Calculated properties

compound & space group & theory & volume [Å³/atom] \\
\hline
orthorhombic TaNbSiGe & Pmm2, orthorhombic & GGA-PBEsol & 16 \\